Calculated properties

[r²SCAN with spin–orbit coupling] YNi4Rh (Cmmm): orbital moments (spins along c, Rh) = 0.033 μB, orbital moments (spins along a, Y) = -0.004 μB, orbital moments (spins along a, Rh) = 0.028 μB